DFT results

dimerized Si(100)-(2×1) with one terminal Si-F bond per dimer atom, etch step (*Si)2(*SiF)SiF + HF(g) → (*Si)(*SiF)SiF2 + *SiH (HF breaking the Si-Si back bond; biaxially strained by -2%), supercell cross-section 1.14 nm² | transition-state theory on r2SCAN+rVV10 (remark: this method missed its lab check on barriers) | base-10 logarithm of the reaction rate in s⁻¹ per unoccupied site, starting from the gaseous reactant at 1 Torr and 25 °C -15.7 | base-10 logarithm of the reaction rate in s⁻¹ per unoccupied site, starting from the gaseous reactant at 1 Torr and 250 °C -7.7 | base-10 logarithm of the reaction rate in s⁻¹ per unoccupied site, starting from the gaseous reactant at 1 Torr and 600 °C -3.4 | log10 of the rate constant in s⁻¹ for passage from the adsorbed state through the TS at 25 °C -12.5 | log10 of the rate constant in s⁻¹ for passage from the adsorbed state through the TS at 250 °C -1.9 | log10 of the rate constant in s⁻¹ for passage from the adsorbed state through the TS at 600 °C 3.8
zinc-blende ZnSe (F-43m, #216), zinc-site boron, charge +1, no free-carrier scattering, 1e20 defects/cm³ | r2SCAN + T-matrix and Boltzmann transport (remark: this method missed its lab check on dopants that give free carriers; the defect's scattering is probably a little low) | 200 K lattice thermal conductivity 21.1 W/mK | 400 K lattice thermal conductivity 10.7 W/mK | 600 K lattice thermal conductivity 6.99 W/mK
methyl-terminated amorphous SiO$_{2}$ with residual OH (2.8 Si-CH$_{3}$ and 1.4 OH per nm²), a model of SiOCH, reaction [C4H12NSi]* + Ru(chd)(CO)3 → [C4H12NSi]Ru(chd)(CO)2* + CO (Ru(chd)(CO)3 = tricarbonyl(1,3-cyclohexadiene)ruthenium) at a full inhibitor layer of bis(dimethylamino)dimethylsilane (bound by SiMe2(NMe2)2 + H* → SiC4H12N* + C2H7N; 0.7 per nm²), simulation cell cross-section 1.45 nm² | r2SCAN+rVV10 (remark: an unconfirmed saddle; one patch of a glass that a learned potential made; the slab may have a lower form) | reacting Ru-N distance at the transition state 3.11 angstrom | reacting Ru-C distance at the transition state 2.88 angstrom
4H-silicon carbide, Mn incorporated on the Si sublattice (MnSi), 4H polytype, charge -2, spin 5/2, on the hexagonal site of Si, about C3v symmetry, nucleus: C with 3 Si at 1.81 to 1.82 Å and 1 Mn at 2.07 Å, 2.07 Å from the atom with the most spin, mean of 3 alike | r2SCAN on HSE06 geometries (remark: in a test radical the isotropic part was over 25% off the all-electron value) | isotropic ¹³C hyperfine coupling constant -4.22 MHz | ¹³C anisotropic hyperfine parameter b (A∥ = a + 2b) 1.29 MHz
monoclinic Hf$_{0.5}$Zr$_{0.5}$O$_{2}$ (P21/c) alloyed with Sn at 37.5% of the metal sites, cell and ions relaxed to zero stress, single Sn$_{12}$Hf$_{10}$Zr$_{10}$O$_{64}$ SQS cell | r2SCAN+rVV10 (remark: the monoclinic phase is strongly distorted) | ε$_{r}$^S (static, mean) 21.0 | lowest principal static dielectric constant at constant strain 14.5 | middle principal static relative permittivity at fixed strain 20.5 | highest principal static relative permittivity at constant strain 27.9
Ru (P63/mmc), Mn on Ru's site at the coherent twin boundary on (10-12) | r2SCAN (remark: this method probably overstates the magnetism) | q$_{Bader}$(Mn), tighter site in the fault plane 0.64 e | d$_{NN}$(Mn), tighter site in the fault plane 2.505 angstrom | Bader charge of Mn far from the fault 0.70 e | shortest interatomic distance to Mn at a site far from the fault 2.643 angstrom | relaxation volume Ω$_{rel}$ in the bulk-like region distant from the fault -0.3 Å3
gas-phase reaction [InH2(SMe)]2 → 2 InH2(SMe) | CCSD(T)//PBE0-D3(BJ) (remark: not checked against measurements) | dissociation enthalpy ΔH at 298 K 160.7 kJ/mol
amorphous In-Zn-O with In:Zn = 1:3, O atom (bonded to 2 In and 2 Zn; 2.99 Å from the defect) at interstitial H (charge -1; as H on metal; nearest metals Zn at 1.7 Å, Zn at 1.7 Å, Zn at 2.6 Å, Zn at 2.6 Å and Zn at 2.7 Å) | r2SCAN (remark: such values missed their lab check; a learned potential made the glass; usually not the lowest form at this charge) | ¹⁷O quadrupolar coupling constant C_Q -2.82 MHz | quadrupole asymmetry parameter η 0.83
amorphous In-Ga-Zn oxide (In:Ga:Zn = 5:1:6), O atom (neighbours Zn at 2.00 Å (which has 4 O), Zn at 2.19 Å (5 O), In at 2.19 Å (6 O), In at 2.21 Å (6 O)), defect-free, quenched sample 3, 1 eV broadening, energy scale calibrated to ZnO's measured peak | r2SCAN with a full core hole (remark: such values missed their lab check; a learned potential made the glass) | leading-edge position of the O K-edge XAS at σ$_{abs}$ = 0.25 Mb 531.61 eV | centre of gravity of the oxygen K-edge X-ray absorption spectrum over 528–548 eV 537.87 eV | energy of the 1st of 2 peaks in the oxygen K-edge X-ray absorption spectrum 534.2 eV | O K-edge XAS peak position (peak 2 of 2) 537.7 eV
purple gold (Fm$\bar{3}$m, cubic), off-center O on the Al site | RPBE + defect scattering theory (remark: not checked against measurements; a host atom left its site as it relaxed; spin-orbit coupling would change it) | specific residual resistivity (dilute limit) 17.3 μΩ cm per at.%
SiH$_{2}$Cl$_{2}$ surface species on C54-TiSi$_{2}$(131) with Si and Ti in the outermost layer (axis lengths a < b < c) | rev-vdW-DF2 (remark: this method missed its lab check; some starts fell apart, so it may be short-lived) | chemisorption or physisorption energy (negative if bound) -1.65 eV | ΔE$_{f}$ (vs. HCl(g), SiH$_{4}$(g), H$_{2}$(g)) -3.24 eV
clean Co(0001), surface Co atom (bonded to 9 Co, and to S of the adsorbate; level with the adsorbate-free surface's top heavy atom) beside reacted MeSO3H (split into CH3O2S (on Co) and OH (on Co)), at a coverage of 1.19/nm² | PBEsol ΔSCF on r2SCAN+rVV10 geometries (remark: its lab check passed, but had no case like this; other products may be lower; about the mean of a spin-split line) | XPS chemical shift of Co 2p3/2 from the substrate component -0.07 eV